DFT results

At the Boltzmann equation in r²SCAN+U level, CuPdO2 (I4122, No. 98) (temperature: 400) (remark: without scattering by spins) shows an average lattice thermal conductivity at 400 K from the Boltzmann transport equation with r2SCAN+U of 41.68 W/mK, a lowest directional κL at 400 K (r2SCAN+U, phonon BTE) of 40.28 W/mK and a κL,max/κL,min at 400 K from the r²SCAN+U phonon BTE of 1.05.